First-principles data

We ran r2SCAN on a neutral vacant oxygen site in Sc2CO (space group R-3m) (28-atom cell) and found that its mean outward relaxation of the nearest neighbours around the defect is 0.054 angstrom and its maximum atomic displacement in the host lattice is 0.061 angstrom. We ran PBE on a neutral Zn-on-Si antisite in ilmenite-type ZnSiO3 (space group R-3) (40-atom cell) and found that its mean outward relaxation of the nearest neighbours around the defect is 0.182 angstrom and its maximum atomic displacement in the host lattice is 0.245 angstrom. When a neutral P vacancy (site 2 of 2) in Fe2P (space group P-62m) (27-atom cell) is calculated with PBEsol, the mean outward relaxation of the nearest neighbours around the defect is -0.145 angstrom and the maximum atomic displacement in the host lattice is 0.322 angstrom. We ran r2SCAN on a neutral Al vacancy (site 2 of 2) in In3GaAl2As6 (space group P3m1) (36-atom cell) and found that its mean outward relaxation of the nearest neighbours around the defect is -0.569 angstrom and its maximum atomic displacement in the host lattice is 2.135 angstrom. We ran PBEsol on a neutral Ga vacancy (site 1 of 2) in Ga5AlN6 (space group P31m) (36-atom cell) and found that its mean outward relaxation of the nearest neighbours around the defect is 0.196 angstrom and its maximum atomic displacement in the host lattice is 0.197 angstrom. We ran PBEsol on a neutral vacant zinc site in ZnSnO3 (space group R32) (40-atom cell) and found that its mean outward relaxation of the nearest neighbours around the defect is 0.127 angstrom and its maximum atomic displacement in the host lattice is 0.197 angstrom. When a neutral As-on-Ga antisite (site 5 of 5) in Ga5AlPAs5 (space group Pm) (24-atom cell) is calculated with PBE, the mean outward relaxation of the nearest neighbours around the defect is 0.106 angstrom and the maximum atomic displacement in the host lattice is 0.170 angstrom. We ran PBEsol on a neutral vacant zinc site in Mg2ZnO3 (space group P-3m1) (under +3% of biaxial strain in the (0001) plane ({111} on the underlying cubic axes), 24-atom cell) and found that its mean outward relaxation of the nearest neighbours around the defect is 0.109 angstrom and its maximum atomic displacement in the host lattice is 0.113 angstrom. When a neutral Se-on-S antisite (site 3 of 3) in In4S5Se (space group C2) (40-atom cell) is calculated with r2SCAN, the mean outward relaxation of the nearest neighbours around the defect is 0.068 angstrom and the maximum atomic displacement in the host lattice is 0.104 angstrom. We ran PBEsol on a neutral vacant germanium site (site 4 of 7) in SiGe7 (space group P3m1) (32-atom cell) and found that its mean outward relaxation of the nearest neighbours around the defect is -0.290 angstrom and its maximum atomic displacement in the host lattice is 0.354 angstrom. We ran r2SCAN on a neutral cadmium-on-magnesium antisite (next to 1 S and 3 Te) in CdMg3S3Te (space group P3m1) (32-atom cell) and found that its mean outward relaxation of the nearest neighbours around the defect is 0.068 angstrom and its maximum atomic displacement in the host lattice is 0.070 angstrom. We ran PBE on a neutral magnesium-on-zinc antisite (site 2 of 2) in MgCd2Zn3O6 (space group C222) (24-atom cell) and found that its mean outward relaxation of the nearest neighbours around the defect is -0.015 angstrom and its maximum atomic displacement in the host lattice is 0.017 angstrom. We ran PBEsol on a neutral hafnium-on-zirconium antisite in Sr2HfZrO6 (space group Pmna) (40-atom cell) and found that its mean outward relaxation of the nearest neighbours around the defect is -0.010 angstrom and its maximum atomic displacement in the host lattice is 0.016 angstrom. When a neutral vacant indium site (site 4 of 4) in In7As6Sb (space group I-4m2) (28-atom cell) is calculated with r2SCAN, the mean outward relaxation of the nearest neighbours around the defect is -0.534 angstrom and the maximum atomic displacement in the host lattice is 0.739 angstrom. We ran PBE on a neutral germanium-on-silicon antisite (site 1 of 2) in GeSi5N8 (space group I-4) (28-atom cell) and found that its mean outward relaxation of the nearest neighbours around the defect is 0.095 angstrom and its maximum atomic displacement in the host lattice is 0.095 angstrom. When a neutral tellurium-on-platinum antisite in PtTe (space group R-3m) (under +1% of biaxial strain in the (0001) plane, 28-atom cell) is calculated with PBEsol, the mean outward relaxation of the nearest neighbours around the defect is 0.219 angstrom and the maximum atomic displacement in the host lattice is 0.388 angstrom. When a neutral zirconium-on-titanium antisite in ZrTiO4 (space group I-4m2) (under -1% of biaxial strain in the (001) plane, 30-atom cell) is calculated with PBEsol, the mean outward relaxation of the nearest neighbours around the defect is 0.098 angstrom and the maximum atomic displacement in the host lattice is 0.130 angstrom. When a neutral Al-on-In antisite (next to 4 As) in In3Al2P2As3 (space group Cm) (30-atom cell) is calculated with PBE, the mean outward relaxation of the nearest neighbours around the defect is -0.146 angstrom and the maximum atomic displacement in the host lattice is 0.173 angstrom. When a neutral vacant titanium site in TaTiSi2 (space group Cmmm) (32-atom cell) is calculated with PBE, the mean outward relaxation of the nearest neighbours around the defect is -0.091 angstrom and the maximum atomic displacement in the host lattice is 0.119 angstrom. We ran PBEsol on a neutral Ti-on-Sr antisite in Sr2TiMnO6 (space group Fm-3m) (40-atom cell) (remark: not the ground state) and found that its mean outward relaxation of the nearest neighbours around the defect is -0.051 angstrom and its maximum atomic displacement in the host lattice is 0.430 angstrom. When a neutral vacant bismuth site in SnBi (space group Imm2) (under +2.4% of biaxial strain in the (100) plane, 32-atom cell) is calculated with PBEsol, the mean outward relaxation of the nearest neighbours around the defect is -0.205 angstrom and the maximum atomic displacement in the host lattice is 1.519 angstrom. When a neutral Mo vacancy (next to 3 Se and 3 Te) in Mo2Se3Te (space group P3m1) (24-atom cell) is calculated with PBE+D3(BJ), the mean outward relaxation of the nearest neighbours around the defect is -0.086 angstrom and the maximum atomic displacement in the host lattice is 0.133 angstrom. We ran PBEsol on a neutral aluminum-on-antimony antisite in Al2AsSb (space group R3m) (28-atom cell) and found that its mean outward relaxation of the nearest neighbours around the defect is -0.095 angstrom and its maximum atomic displacement in the host lattice is 0.194 angstrom. When a neutral vacant aluminum site (next to 4 P) in Al4P3As (space group Amm2) (under -1.2% of biaxial strain in the (001) plane, 32-atom cell) is calculated with LDA, the mean outward relaxation of the nearest neighbours around the defect is -0.126 angstrom and the maximum atomic displacement in the host lattice is 0.165 angstrom.